Simulation summary

| compound | functional | remark | n-type barrier height [eV] | p-type barrier height [eV] |
|---|---|---|---|---|
| rhombohedral PdCoO2(0001) on a rhombohedral NiTiO3(0001) substrate | r2SCAN+rVV10 with HSE06 band edges | this method failed a lab check: a barrier's change between two metals on one substrate | 1.15 | 3.01 |